First-principles data

Bi2Hg in No. 164 by r²SCAN => ρλ figure of merit 32.1 10⁻¹⁶ Ω m², minimum ρλ over the transport axes 27.7 10⁻¹⁶ Ω m², worst-axis ρλ product 34.9 10⁻¹⁶ Ω m², spin polarization of the current (negative for minority spin) 0.00 %
ZrFe3Si2 in C2/m by r²SCAN => ρλ figure of merit 36.4 10⁻¹⁶ Ω m², minimum ρλ over the transport axes 23.0 10⁻¹⁶ Ω m², worst-axis ρλ product 67.3 10⁻¹⁶ Ω m², spin polarization of the current (negative for minority spin) 0.00 %
Sc3AsSe2 in No. 71 by r²SCAN => ρλ figure of merit 14.4 10⁻¹⁶ Ω m², minimum ρλ over the transport axes 11.8 10⁻¹⁶ Ω m², worst-axis ρλ product 18.4 10⁻¹⁶ Ω m², spin polarization of the current (negative for minority spin) 0.00 %
CsTlPb in Cm by r²SCAN => ρλ figure of merit 37.4 10⁻¹⁶ Ω m², minimum ρλ over the transport axes 13.1 10⁻¹⁶ Ω m², worst-axis ρλ product 869.7 10⁻¹⁶ Ω m², spin polarization of the current (negative for minority spin) 0.00 %
NbZrN in No. 129 by r²SCAN => ρλ figure of merit 12.6 10⁻¹⁶ Ω m², minimum ρλ over the transport axes 11.1 10⁻¹⁶ Ω m², worst-axis ρλ product 17.1 10⁻¹⁶ Ω m², spin polarization of the current (negative for minority spin) 0.00 %
InSb2Te4 in No. 166 by r²SCAN => ρλ figure of merit 34.5 10⁻¹⁶ Ω m², minimum ρλ over the transport axes 30.6 10⁻¹⁶ Ω m², worst-axis ρλ product 46.4 10⁻¹⁶ Ω m², spin polarization of the current (negative for minority spin) 0.00 %
NiLaGe2 in No. 63 by r²SCAN => ρλ figure of merit 16.0 10⁻¹⁶ Ω m², minimum ρλ over the transport axes 13.0 10⁻¹⁶ Ω m², worst-axis ρλ product 25.3 10⁻¹⁶ Ω m², spin polarization of the current (negative for minority spin) 0.00 %
Nb2Te in No. 12 by r²SCAN => ρλ figure of merit 31.1 10⁻¹⁶ Ω m², minimum ρλ over the transport axes 27.6 10⁻¹⁶ Ω m², worst-axis ρλ product 40.3 10⁻¹⁶ Ω m², spin polarization of the current (negative for minority spin) 0.00 %
Ti2CdC in P63/mmc by r²SCAN => ρλ figure of merit 14.5 10⁻¹⁶ Ω m², minimum ρλ over the transport axes 10.4 10⁻¹⁶ Ω m², worst-axis ρλ product 68.4 10⁻¹⁶ Ω m², spin polarization of the current (negative for minority spin) 0.00 %
Zr3InN2 in No. 194 by r²SCAN => ρλ figure of merit 22.1 10⁻¹⁶ Ω m², minimum ρλ over the transport axes 21.1 10⁻¹⁶ Ω m², worst-axis ρλ product 24.6 10⁻¹⁶ Ω m², spin polarization of the current (negative for minority spin) 0.00 %
Ti2GeN in No. 194 by r²SCAN => ρλ figure of merit 10.4 10⁻¹⁶ Ω m², minimum ρλ over the transport axes 8.4 10⁻¹⁶ Ω m², worst-axis ρλ product 19.8 10⁻¹⁶ Ω m², spin polarization of the current (negative for minority spin) 0.00 %
Ti3GeN2 in No. 194 by r²SCAN => ρλ figure of merit 14.9 10⁻¹⁶ Ω m², minimum ρλ over the transport axes 13.9 10⁻¹⁶ Ω m², worst-axis ρλ product 17.3 10⁻¹⁶ Ω m², spin polarization of the current (negative for minority spin) 0.00 %
GeSb3Se6 in R3 by r²SCAN => ρλ figure of merit 61.8 10⁻¹⁶ Ω m², minimum ρλ over the transport axes 51.2 10⁻¹⁶ Ω m², worst-axis ρλ product 105.7 10⁻¹⁶ Ω m², spin polarization of the current (negative for minority spin) 0.00 %
orthorhombic FeMnP by r²SCAN => ρλ figure of merit 62.3 10⁻¹⁶ Ω m², minimum ρλ over the transport axes 51.8 10⁻¹⁶ Ω m², worst-axis ρλ product 70.8 10⁻¹⁶ Ω m², spin polarization of the current (negative for minority spin) 56 %
TiNb4Mo3 in P4/mmm by r²SCAN => ρλ figure of merit 6.9 10⁻¹⁶ Ω m², minimum ρλ over the transport axes 5.7 10⁻¹⁶ Ω m², worst-axis ρλ product 11.2 10⁻¹⁶ Ω m², spin polarization of the current (negative for minority spin) 0.00 %
AlPt2Pa in No. 194 by r²SCAN => ρλ figure of merit 15.4 10⁻¹⁶ Ω m², minimum ρλ over the transport axes 12.9 10⁻¹⁶ Ω m², worst-axis ρλ product 17.1 10⁻¹⁶ Ω m², spin polarization of the current (negative for minority spin) 0.00 %